When cubic SrLaAlSiO6 (No. 216) is calculated with DFT (r2SCAN), the mass of H₂O taken up from ice in the first step relative to the material's initial mass is 2.4 %.
We ran DFT (r2SCAN) on cubic Ce3Be3Al2O12 (No. 230) and found that its mass of H₂O taken up from ice in the first step relative to the material's initial mass is 2.6 %.
We ran DFT (r2SCAN) on β-Al2TiO5 (No. 63) and found that its mass of H₂O taken up from ice in the first step relative to the material's initial mass is 9.9 %.